| formula | space group | system | functional | remark | result |
|---|---|---|---|---|---|
| 1L WSe<sub>2</sub> covered by amorphous HfO<sub>2</sub> | - | Hf atom (bonded to 1 H at 1.89 Å and 5 O at 2.04 to 2.12 Å; bonded to the added H; 5.4 Å into the amorphous HfO2 from the interface) at interstitial H (charge -1; 6.6 Å into the amorphous HfO2 from the interface) in a stack | PBEsol ΔSCF on HSE06+D3(BJ) geometries | atoms' shifts narrowly missed their lab check; one small model of the interface; includes a wider rearrangement of the stack; the frozen core made Hf's shifts 21% too large in test molecules | core-level Hf 4f binding-energy shift (relative to the same atom without the defect) -0.72 eV; initial-state part of the Hf 4f shift (relative to the same atom without the defect) -0.70 eV; final-state (screening) part of the Hf 4f shift (relative to the same atom without the defect) -0.02 eV |
| monoclinic HfO<sub>2</sub> | P2<sub>1</sub>/c, #14 | S<sub>O</sub>-Si<sub>Hf</sub> associate, charge 0, on the O site with 4 Hf at 2.14 to 2.25 Å, atom: Hf with 6 O at 2.02 to 2.24 Å and 1 S at 2.50 Å, 2.5 Å from the defect | r2SCAN ΔSCF | such values missed their lab check, which had only other elements; the frozen core may make Hf's shifts 10 to 20% too large | core-level Hf 4f binding-energy shift (relative to the perfect crystal) -0.41 eV; initial-state part of the Hf 4f shift (relative to the perfect crystal) -0.30 eV; final-state (screening) part of the Hf 4f shift (relative to the perfect crystal) -0.11 eV |
| monoclinic HfO2(001) on amorphous SiO2 | - | Hf atom (bonded to 5 O at 1.93 to 2.28 Å; 2.0 Å from the defect's centre; 1.2 Å into the monoclinic HfO2 from the interface) at an O vacancy (charge 0; 2.5 Å into the monoclinic HfO2 from the interface) in a stack | PBEsol ΔSCF on HSE06 geometries | atoms' shifts narrowly missed their lab check; one small model of the interface; the frozen core made Hf's shifts 21% too large in test molecules | core-level Hf 4f binding-energy shift (relative to the mean line inside the monoclinic HfO2 without the defect) -0.61 eV; initial-state part of the Hf 4f shift (relative to the mean line inside the monoclinic HfO2 without the defect) -0.34 eV; final-state (screening) part of the Hf 4f shift (relative to the mean line inside the monoclinic HfO2 without the defect) -0.27 eV |
| ordered Hf<sub>0.5</sub>Zr<sub>0.5</sub>O<sub>2</sub> | Pc, #7 | La<sub>Hf</sub>-Y<sub>Zr</sub> associate, polar orthorhombic phase, Hf and Zr in alternate (001) planes, charge 0, atom: Hf with 8 O at 1.99 to 2.64 Å, 3.4 Å from the defect | PBEsol ΔSCF on r2SCAN geometries | such values missed their lab check, which had only other elements; the frozen core may make Hf's shifts 10 to 20% too large | core-level Hf 4f binding-energy shift (relative to the perfect crystal) -0.02 eV |
| o-phase Hf<sub>0.5</sub>Zr<sub>0.5</sub>O<sub>2</sub>(100) on an amorphous SiO<sub>2</sub> layer | - | Hf atom (bonded to 6 O at 2.02 to 2.16 Å; 2.4 Å from the defect's centre; 3.9 Å into the orthorhombic Hf0.5Zr0.5O2 from the interface) at an O vacancy (charge +2; 4.5 Å into the orthorhombic Hf0.5Zr0.5O2 from the interface) in a stack | HSE06 ΔSCF | atoms' shifts narrowly missed their lab check; one small model of the interface; the alloy is an ordered stand-in; includes a wider rearrangement of the stack; the frozen core made Hf's shifts 21% too large in test molecules | core-level Hf 4f binding-energy shift (relative to the same atom without the defect) 0.41 eV |